Calculated properties

Q: What does ωB97X-D3(BJ) give for the product complex of the gas-phase abstraction MoF6 + GeH3 → MoF5 + GeH3F (doublet)?
A: The entropy difference ΔS vs. free reactants (298 K, 1 bar) is -114.0 J/(mol K), the net Hirshfeld charge on the first reactant moiety is -0.37 e and the net spin population on the first reactant fragment is 1.00.

Task: estimate the HSE06 hybrid DFT result for a threefold-coordinated Ga with a dangling bond, bonded to two As and one O, near the interface of Al2O3 on the cation-terminated In0.5Ga0.5As(001) surface (0.5 Å into the In0.5Ga0.5As from interface 2, the lower cation-terminated (001) face of In0.5Ga0.5As against Al2O3, total charge 0, reaction: among the atoms of Ga-H + H′2, a step that breaks In-H and H-H and forms Ga-H, In-O and H-H) (remark: one path at one site in one model; a more direct path may be much lower; not checked against measurements).
Answer: relative energy of the transition structure (zero: neutral passivated defect alone + gaseous H2) 1.02 eV